First-principles data

## ordered NiAsS₁.₅Se₁.₅ (space group R3)
optB88-vdW results
remark: doubtful: the cell's symmetry or starting geometry may have kept it from a lower structure
volume: 20.5 Å³/atom